First-principles data

Formula  Symmetry  System  Functional  Remark  Result
La2Ni3Ga2  P2_1/m  substitutional Al impurity at the Ga site (Al(Ga)), substitution level 1/8  DFT (LDA)  doubtful: it includes the strain energy of another functional's geometry  substitutional energy 0.09 eV
La3GaO  P4/mmm  -  hybrid DFT (HSE06)  -  electronic DOS in a window of about ±0.2 eV centered on the Fermi energy 0.753 states/eV per atom
Pb5Ge3O11  P3  Bi substituting for Pb (site 7 of 9), 1 in 15  r2SCAN+rVV10  doubtful  total spin moment per cell 0.500 μB; max. atomic spin moment ms 0.009 μB
Sr2Ag3Au3Ga8  Immm  -  DFT-PBEsol  -  ρ 8.386 g cm⁻³; average distance from each atom to its closest neighbor 2.714 Å; a-axis length 6.150 Å; b lattice parameter 6.167 Å; unit-cell parameter c 17.20 Å; mean Ag–neighbor distance (5 nearest neighbors) 2.644 Å
BiSb3Se6  P2_1/m  -  hybrid DFT (HSE06)  -  minimum distance between any two atoms 2.556 Å
ZrTaC2  R-3m  substitutional vanadium impurity at the Zr site, substitution level 1/8  r2SCAN+SOC  doubtful: it includes the strain energy of another functional's geometry  substitutional energy 1.83 eV
(0 1 0) Hg3STe2 surface  Cmc2_1  7.7 Å thick layer  hybrid DFT (HSE06)  -  calculated minimum direct band gap 1.419 eV
SrAuSbTe3  P2_1/m  -  DFT-PBEsol  -  formation energy per atom -0.59 eV per atom
Sc3Pt2Ga3  -  (10-10)-oriented film, slab thickness of about 12 Å, indexed in the ordered cell, Pt atoms nearest the surface replaced with Pd  HISS  doubtful  electronic DOS in a window of about ±0.2 eV centered on the Fermi energy 0.435 states/eV per atom
DyAl  Pm-3m  (110) surface, 10.1 Å film  PBEsol+U  doubtful: the cells may be in different spin or electronic states, so their differences needn't come from the stated change  electronic DOS in a window of about ±0.2 eV centered on the Fermi energy 0.613 states/eV per atom; spin polarization near the Fermi level 29.01 %; max. atomic spin moment ms 5.040 μB
Co3Al  Fm-3m  substitutional Ir impurity at the Co site (Ir(Co)) (next to 4 Al and 4 Co), substitution level 1/24  DFT-PBEsol  -  electronic DOS in a window of about ±0.4 eV centered on the Fermi energy 1.165 states/eV per atom; spin polarization near the Fermi level -64.36 %; total spin moment per cell 31.31 μB; max. atomic spin moment ms 1.718 μB
(1 1 0) W5Mo3 surface  P4/mmm  11.1 Å thick layer  hybrid DFT (HSE06)  doubtful: it includes the strain energy of another functional's geometry  surface formation energy 3.60 J m⁻²
Y6CoCu5  C2/m  substitutional Li impurity at the Cu site (Li(Cu)) (site 2 of 3), substitution level 1/10  hybrid DFT (HSE06)  -  substitutional energy 0.59 eV
MgCdTe2  R3m  (11-20) surface, 11.4 Å film  hybrid DFT (HSE06)  -  surface formation energy 0.29 J m⁻²
LaYCu2Hf4N8  Amm2  -  r2SCAN+SOC  -  formation energy per atom -1.52 eV per atom
CrAl4  -  (101)-oriented film, ~12 Å thick ({215} of the parent tetragonal lattice)  HSEsol  -  calculated VBM–CBM gap 0.00 eV
Ni8Cu  I4/mmm  neutral Cu on the Ni site (Cu(Ni)) (next to 1 Cu and 11 Ni), Ni-rich case, periodic cell with 27 atoms  SevenNet-0 (machine-learned potential)  -  energy of formation -0.20 eV
(1 1 0) Y2ZnAl surface  P4/mmm  10.0 Å thick layer  WC  -  electronic DOS in a window of about ±0.2 eV centered on the Fermi energy 0.955 states/eV per atom
LiZn2AlO4  I-42m  neutral vacant Zn site (Va(Zn)), pure-element reservoirs, 40-atom supercell  r2SCAN+D3(BJ)-ATM  -  energy of formation 6.79 eV
Ta4Nb2C3  P3m1  N substituting for C (site 1 of 3), 1 in 12  MS-B86bl  doubtful: it includes the strain energy of another functional's geometry  substitutional energy -0.50 eV
Pd9AuSn2  P4/mmm  neutral vacant Sn site (Va(Sn)), simulation box of 24 atoms  DFT (r2SCAN)  -  average displacement of first-nearest-neighbor atoms away from the defect site -0.025 Å; maximum atomic displacement in the host lattice 0.074 Å
SrNi2Ga2  Fddd  -  DFT-PBEsol  -  formation energy per atom -0.41 eV per atom
VPt2Se4Te2  C2/m  substitutional Bi impurity at the Te site (Bi(Te)), substitution level 1/6  r2SCAN+D3(BJ)  -  substitutional energy 0.31 eV
(0 1 0) YWO4 surface  Cmmm  10.3 Å thick layer  DFT (r2SCAN)  -  work function φ 3.70 eV
(0 0 1) PtBiS surface  P2_13  12.6 Å thick layer  DFT-PBEsol  -  electronic DOS in a window of about ±0.2 eV centered on the Fermi energy 0.323 states/eV per atom
La2ScTe2S2  I4/mmm  neutral Te-on-S antisite, 35-atom cell  DFT (r2SCAN)  -  electronic DOS in a window of about ±0.4 eV centered on the Fermi energy 0.685 states/eV per atom
Cs3Na3As2  R-3m  Si substituting for As, 1 in 8  AM05  -  total spin moment per cell 1.1 μB; max. atomic spin moment ms 0.203 μB
PdPt5Sn8  P2/m  -  DFT (r2SCAN)  doubtful: it includes the strain energy of another functional's geometry  formation energy per atom -0.51 eV per atom
CZTS (Cu2ZnSnS4)  I-4  substitutional I impurity at the S site (I(S)), 6.25% I doping  hybrid DFT (HSE06)  -  calculated largest Eg near the Fermi energy 0.465 eV; calculated E_LUMO − E_HOMO 0.000 eV
(1 1 0) InAl5 surface  P4/mmm  8.3 Å thick layer  HSE03  doubtful  electronic DOS in a window of about ±0.2 eV centered on the Fermi energy 0.367 states/eV per atom
WRh3  P6_3/mmc  substitutional Ir impurity at the Rh site (Ir(Rh)), substitution level 1/18  r2SCAN+SOC  doubtful: it includes the strain energy of another functional's geometry  substitutional energy -0.17 eV
dititanium carbide (Ti2C)  I4_1/amd  substitutional P impurity at the C site (P(C)), substitution level 1/8  MACE-MPA-0 (machine-learned potential)  -  substitutional energy 0.70 eV